PET-MAD-S 1.6 (machine-learned potential) predicts that Sn₅PbTe₆ in C2/m has a polycrystalline shear modulus in the Voigt-Reuss-Hill approximation of 20.49 GPa, an E_VRH of 52.09 GPa, a polycrystalline Poisson's ratio ν (Hill average) of 0.271, an isotropic aggregate V_P of 3.153 km/s, a polycrystalline shear wave velocity of 1.767 km/s and a Debye temperature Θ_D from the average sound velocity of 182.5 K.

GW (G0W0@r2SCAN) gives Cs₂POF₅ in I4mm a theoretical E_g (direct) of 8.074 eV.

r2SCAN meta-GGA predicts that magnesium telluride (MgTe) in R3m (at 1.5 GPa) has a relative volume change of -3.698 %.

r2SCAN meta-GGA gives V₂Se₃ in R-3c (remark: not the ground state; doubtful) a density of 6.088 g/cc, a mean nearest-neighbor separation of 2.473 Å, a lattice constant a of 6.182 Å, a lattice parameter c of 16.75 Å and an average distance from the Se site to its 4 nearest neighbors of 2.504 Å.